DFT results

| crystal | space group | method | result |
|---|---|---|---|
| ZrTa2IrSi4 | Pm | DFT-PBEsol | cell volume per atom 15.3 Å³/atom |
| Ca5OS4 | #139 | DFT (LDA) | E_f -2.44 eV/atom |